DFT results

formula	symmetry	theory	atomic volume [Å^3/atom]
Hf<sub>3</sub>Zr<sub>2</sub>PtSb<sub>3</sub>	P6<sub>3</sub>/mcm, No. 193	r2SCAN+rVV10	20.7
K<sub>5</sub>Co<sub>2</sub>S<sub>6</sub>	Cm, No. 8	DFT (r2SCAN)	28.6